Computed values

crystal, system, theory, remark, result
the reaction IrO(cod)* → Ir(cod)* + O* on Ir(111), "cod: 1,5-cyclooctadiene", rev-vdW-DF2, this method puts whole depositions too far uphill, energy of reaction with all species adsorbed separately -0.28 eV
CH3CH2OH* + I* -> CH3CH2O* + HI* on Mo (110), -, rev-vdW-DF2, not checked against measurements, energy of reaction with all species adsorbed separately 0.84 eV
reaction Co(iPr-dad)2* → Co(iPr-dad)* + iPr-dad* on Al/Co-terminated CoAl(110), "iPr-dad: 1,4-diisopropyl-1,4-diazabutadiene", optB88-vdW//rev-vdW-DF2, this method puts whole depositions too far uphill, energy of reaction with all species adsorbed separately -2.17 eV
the reaction SiFI2* → SiFI* + I* on Si-terminated C49-TiSi2(021) (axes a < c < b), -, RPBE//rev-vdW-DF2, not checked against measurements, energy of reaction with all species adsorbed separately -0.75 eV
Langmuir–Hinshelwood step TiHBr3* + H* → TiBr3* + H2* on the Al-terminated (110) face of γ-TiAl, -, RPBE//rev-vdW-DF2, this method puts whole depositions too far uphill; may include the slab's own magnetism, energy of reaction with all species adsorbed separately 0.76 eV
methylated amorphous SiO2 with 2.8 Si-CH3/nm² and 1.4 OH/nm² (model of SiOCH), "reaction O-H* + butanal → O-(butanal·H)*, surface cell area 1.45 nm²", ωB97M-V//r²SCAN+rVV10 with a CCSD(T) cluster correction, not checked against measurements; one patch of a glass that a learned potential made; the slab may have a lower form, ΔE_rxn (separated reactants → adsorbed products) -0.83 eV
"fragmentation of cyclo[C(CH2CH3)(SiCl2)CHCHCHCH] into ethylcyclopentadienyl and SiCl2 (all species adsorbed) on the (011) plane of IrSi (Si termination, axes ordered b < a < c)", -, RPBE//rev-vdW-DF2, not checked against measurements, energy of reaction with all species adsorbed separately -0.31 eV
(3 NH2 + 1 NH3) per 4 top Al atoms on AlN(0001), "reaction N-H* + HfI4 → N-HfI3* + HI, surface cell area 1.00 nm²", rev-vdW-DF2//r²SCAN+rVV10, not checked against measurements; the polar slab has an unscreened field, "reaction energy including product desorption, relative to the separated reactants -0.82 eV"
amorphous Ta2O5 with 4.7 OH per nm², "reaction Hf(NMe2)4 → HfC8H24N4(H2)* (in which the surface's O-H bond parts, with what it took from the surface in brackets; Hf(NMe2)4 = tetrakis(dimethylamido)hafnium) at a full inhibitor layer of bis(dimethylamino)dimethylsilane (bound by SiMe2(NMe2)2 + H* → SiC4H12N* + C2H7N; 3.1 per nm²), less one molecule per cell,, 1.27 nm² cell", r²SCAN+rVV10, not checked against measurements; one patch of a glass that a learned potential made; the slab has a lower form, ΔE_rxn (separated reactants → adsorbed products) -1.95 eV
Si(100)(2×1) with two F atoms per dimer (one on each Si), "etch step (*Si)2(*SiF)SiF + HF(g) → (*Si)2SiF2 + *SiHF (HF breaking the Si-Si dimer bond; doped with As; As in place of a subsurface Si, two bonds from the site), cell area 1.18 nm²", rev-vdW-DF2//r²SCAN+rVV10, "not checked against measurements; a state is metallic, and so sensitive to the k-mesh; for very heavy doping, and the dopant's effect is uncertain by about 0.1 eV", product energy relative to the separated reactants -1.34 eV
reaction C2* → 2 C* on Si-terminated MnP-type RhSi(011) (axes b < a < c), -, r²SCAN+rVV10//rev-vdW-DF2, not checked against measurements, energy of reaction with all species adsorbed separately 1.41 eV
the reaction CH3CC* → CH2CC* + H* on Al-terminated Al3Ti(110), -, r²SCAN+rVV10//rev-vdW-DF2, not checked against measurements, energy of reaction with all species adsorbed separately 0.32 eV
reaction Ru(dmbd)(CO)3* + O* → Ru(dmbd)(CO)2* + CO2* on Ru(0001), "dmbd: 2,3-dimethylbutadiene", rev-vdW-DF2, this method puts whole depositions too far uphill; a ligand is bound by another atom than usual, energy of reaction with all species adsorbed separately 0.96 eV
Ta(CH3)3Cl2* → Ta(CH3)3Cl* + Cl* on the Si-terminated TaSi2(10-12) surface, -, RPBE//rev-vdW-DF2, this method puts whole depositions too far uphill, energy of reaction with all species adsorbed separately -0.59 eV
reaction NiO(EtCp)* → NiO* + (EtCp)* on Ni(111), -, r²SCAN+rVV10//rev-vdW-DF2, this method puts whole depositions too far uphill, energy of reaction with all species adsorbed separately 0.44 eV
NH3(ads) → NH2(ads) + H(ads) on the Pt(111) surface, -, optB88-vdW//rev-vdW-DF2, not checked against measurements, energy of reaction with all species adsorbed separately 0.65 eV
amorphous-phase GeO2, "reaction Ge-O + H2 → Ge-H + H-O of one molecule with one Ge-O bond, at one 1.77 Å bond selected for low transition-state and product energies, attacked Ge coordinated by 4 O, leaving O by 2 Ge, Ge–O–Ge angle 114°", r²SCAN on r²SCAN+rVV10 geometries, the same calculation in r2SCAN+rVV10 missed its lab check on reaction energies; a learned potential made the glass; reducing the cations instead may be far more favourable, product-state energy with the free molecule plus empty glass as the zero of energy (negative = more stable) -0.67 eV
reaction NiCp(NO)* + H* → Ni(NO)* + CpH* on Al/Ni-terminated NiAl(110), -, RPBE//rev-vdW-DF2, this method puts whole depositions too far uphill, energy of reaction with all species adsorbed separately 1.11 eV
pristine TiN(100), "reaction HfCp2Me2 → C12H15Hf* + H* (by C-H scission, with the H going to the surface's N; HfCp2Me2 = bis(cyclopentadienyl)dimethylhafnium), surface cell area 1.16 nm²", rev-vdW-DF2//r²SCAN+rVV10, not checked against measurements, ΔE_rxn (separated reactants → adsorbed products) 0.03 eV
clean W(110), "reaction SiMe2(nOct)(NMe2) → C12H28NSi* + H* (by C-H scission; SiMe2(nOct)(NMe2) = (dimethylamino)dimethyl(octyl)silane), surface cell area 1.48 nm²", optB88-vdW//r²SCAN+rVV10, not checked against measurements, "reaction energy before product desorption, relative to the separated reactants, with the surface annealed -2.69 eV"
organosilicate glass (SiCOH) with CH2 as a quarter of its bridges (modelled as Si32C16O48H32), "reaction Si-C + HCl → Si-Cl + H-C of one molecule with one Si-C bond, lowest found in a search over such bonds", PBE0-D3(BJ) on r²SCAN+rVV10 geometries, the same calculation in r2SCAN+rVV10 missed its lab check on reaction energies; the glass is a bond-switching model, product-state energy with the free molecule plus empty glass as the zero of energy (negative = more stable) -1.11 eV
the reaction N2H4* → NH2NH* + H* on Rh(111) precovered with 1.9 acac per nm², "1.57 nm² cell, acac: acetylacetonate", r²SCAN+rVV10//rev-vdW-DF2, not checked against measurements; the slab's lower magnetic state isn't used, energy of reaction with all species adsorbed separately 0.14 eV
CH3CH(CH3)NCH2* → CH3CH(CH3)NCH* + H* on the Si-terminated CoSi2(111) surface, -, optB88-vdW//rev-vdW-DF2, not checked against measurements, energy of reaction with all species adsorbed separately -0.14 eV
a-Al2O3 with an OH site density of 7.2 sites/nm², "reaction [C8H17S]* + Mo(CO)6 → [C8H17S]Mo(CO)5* + CO at a full inhibitor layer of 1-octanethiol (bound by OctSH + OH* → C8H17S* + H2O; 4.5 per nm²), less one molecule per cell,, surface cell area 1.11 nm²", optB88-vdW//r²SCAN+rVV10, not checked against measurements; one patch of a glass that a learned potential made; the slab has a lower form, "ΔE_rxn (separated reactants → adsorbed products) 0.64 eV; reaction energy including product desorption, relative to the separated reactants 0.84 eV"